Hf4AuGeN2 (space group P-6m2) by DFT (r2SCAN) -> modulus of rigidity (G) 89.9 GPa, elastic modulus 232 GPa, Poisson ratio 0.29, crystallographic density Dx 13.5 g/cm³, inverse volume compressibility 186 GPa, elastic anisotropy (universal index) 0.06
AgMg2Nb2O8 (space group P-1) by DFT (r2SCAN) -> modulus of rigidity (G) 50.9 GPa, elastic modulus 134 GPa, Poisson ratio 0.32, crystallographic density Dx 5.04 g/cm³, inverse volume compressibility 115 GPa, elastic anisotropy (universal index) 0.76
FeRuRh2 (space group P4/mmm) by DFT (r2SCAN) -> modulus of rigidity (G) 145 GPa, elastic modulus 366 GPa, Poisson ratio 0.26, crystallographic density Dx 11.3 g/cm³, inverse volume compressibility 256 GPa, elastic anisotropy (universal index) 0.30
BaSO4 (space group P21/c) by DFT (r2SCAN) -> modulus of rigidity (G) 25.0 GPa, elastic modulus 65.5 GPa, Poisson ratio 0.31, crystallographic density Dx 4.23 g/cm³, inverse volume compressibility 56.9 GPa, elastic anisotropy (universal index) 0.87; vs lab value: BaSO4 (barite, Pnma): shear modulus = 22.8 GPa (isotropic polycrystal average), Young's modulus = 57.8 GPa (polycrystal, natural massive barite), Poisson's ratio = 0.32, density = 4.5 g/cm³ (pure), bulk modulus = 58.2 GPa (single crystal, 298 K, adiabatic)
Mg3Ni2Sn2 (space group R-3m) by DFT (r2SCAN) -> modulus of rigidity (G) 29.7 GPa, elastic modulus 78.9 GPa, Poisson ratio 0.33, crystallographic density Dx 5.73 g/cm³, inverse volume compressibility 70.8 GPa, elastic anisotropy (universal index) 0.82
La5ZnSe4 (space group I4/mmm) by r²SCAN+rVV10 -> modulus of rigidity (G) 26.3 GPa, elastic modulus 69.8 GPa, Poisson ratio 0.33, crystallographic density Dx 6.27 g/cm³, inverse volume compressibility 67.8 GPa, elastic anisotropy (universal index) 7.0
LaYCo2Ge2C (space group Cm) by DFT (r2SCAN) -> modulus of rigidity (G) 56.3 GPa, elastic modulus 142 GPa, Poisson ratio 0.26, crystallographic density Dx 6.92 g/cm³, inverse volume compressibility 97.0 GPa, elastic anisotropy (universal index) 1.4
HfPdIn (space group P-62m) by DFT (r2SCAN) -> modulus of rigidity (G) 58.1 GPa, elastic modulus 153 GPa, Poisson ratio 0.32, crystallographic density Dx 11.6 g/cm³, inverse volume compressibility 139 GPa, elastic anisotropy (universal index) 1.1
SrHg2 (space group Imma) by DFT (r2SCAN) -> modulus of rigidity (G) 13.6 GPa, elastic modulus 35.6 GPa, Poisson ratio 0.31, crystallographic density Dx 9.48 g/cm³, inverse volume compressibility 28.2 GPa, elastic anisotropy (universal index) 0.69
SrRhTeO6 (space group P312) by DFT (r2SCAN) -> modulus of rigidity (G) 46.7 GPa, elastic modulus 122 GPa, Poisson ratio 0.31, crystallographic density Dx 5.42 g/cm³, inverse volume compressibility 95.1 GPa, elastic anisotropy (universal index) 0.91
Rh2SbTe2 (space group P63/mmc) by r²SCAN+rVV10 -> modulus of rigidity (G) 32.2 GPa, elastic modulus 84.4 GPa, Poisson ratio 0.31, crystallographic density Dx 8.76 g/cm³, inverse volume compressibility 68.3 GPa, elastic anisotropy (universal index) 0.52
Sc6NiIn2 (space group P-62m) by DFT (r2SCAN) -> modulus of rigidity (G) 39.1 GPa, elastic modulus 99.4 GPa, Poisson ratio 0.27, crystallographic density Dx 4.64 g/cm³, inverse volume compressibility 72.5 GPa, elastic anisotropy (universal index) 0.20
ZrB (space group Pnma) by DFT (r2SCAN) -> modulus of rigidity (G) 144 GPa, elastic modulus 340 GPa, Poisson ratio 0.18, crystallographic density Dx 6.23 g/cm³, inverse volume compressibility 176 GPa, elastic anisotropy (universal index) 0.17; vs lab value: ZrB (NaCl type, Fm-3m): density = 6.5 g/cm³
YZrS (space group P4/nmm) by DFT (r2SCAN) -> modulus of rigidity (G) 49.4 GPa, elastic modulus 125 GPa, Poisson ratio 0.26, crystallographic density Dx 5.17 g/cm³, inverse volume compressibility 88.3 GPa, elastic anisotropy (universal index) 1.3
CoRu3Ga4 (space group P4/mmm) by DFT (r2SCAN) -> modulus of rigidity (G) 98.3 GPa, elastic modulus 255 GPa, Poisson ratio 0.30, crystallographic density Dx 10.2 g/cm³, inverse volume compressibility 207 GPa, elastic anisotropy (universal index) 0.31
Zr3RhGa5 (space group P-62m) by DFT (r2SCAN) -> modulus of rigidity (G) 78.9 GPa, elastic modulus 199 GPa, Poisson ratio 0.26, crystallographic density Dx 7.79 g/cm³, inverse volume compressibility 136 GPa, elastic anisotropy (universal index) 0.39
Pd9AuGa2 (space group P4/mmm) by DFT (r2SCAN) -> modulus of rigidity (G) 39.7 GPa, elastic modulus 111 GPa, Poisson ratio 0.40, crystallographic density Dx 12 g/cm³, inverse volume compressibility 177 GPa, elastic anisotropy (universal index) 2.2
Mn2CoRu (space group P4/mmm) by DFT (r2SCAN) -> modulus of rigidity (G) 108 GPa, elastic modulus 274 GPa, Poisson ratio 0.27, crystallographic density Dx 8.94 g/cm³, inverse volume compressibility 194 GPa, elastic anisotropy (universal index) 0.61
ScMgAu2Ga2 (space group P-3m1) by DFT (r2SCAN) -> modulus of rigidity (G) 38.9 GPa, elastic modulus 102 GPa, Poisson ratio 0.31, crystallographic density Dx 9.30 g/cm³, inverse volume compressibility 85.2 GPa, elastic anisotropy (universal index) 1.4
Mn2VAl (space group P4/mmm) by DFT (r2SCAN) -> modulus of rigidity (G) 85.8 GPa, elastic modulus 204 GPa, Poisson ratio 0.19, crystallographic density Dx 5.60 g/cm³, inverse volume compressibility 108 GPa, elastic anisotropy (universal index) 1.1
Ba2LaSbO6 (space group Fm-3m) by DFT (r2SCAN) -> modulus of rigidity (G) 56.4 GPa, elastic modulus 148 GPa, Poisson ratio 0.31, crystallographic density Dx 6.44 g/cm³, inverse volume compressibility 131 GPa, elastic anisotropy (universal index) 0.94
SrVTeO6 (space group P-31c) by DFT (r2SCAN) -> modulus of rigidity (G) 44.9 GPa, elastic modulus 118 GPa, Poisson ratio 0.31, crystallographic density Dx 4.87 g/cm³, inverse volume compressibility 92.4 GPa, elastic anisotropy (universal index) 1.6
Ba3Te2Se (space group Immm) by r²SCAN+rVV10 -> modulus of rigidity (G) 20.0 GPa, elastic modulus 50.4 GPa, Poisson ratio 0.26, crystallographic density Dx 5.07 g/cm³, inverse volume compressibility 34.6 GPa, elastic anisotropy (universal index) 1.4
Co3O5F (space group P2/m) by r²SCAN+U -> modulus of rigidity (G) 116 GPa, elastic modulus 291 GPa, Poisson ratio 0.26, crystallographic density Dx 5.81 g/cm³, inverse volume compressibility 194 GPa, elastic anisotropy (universal index) 1.0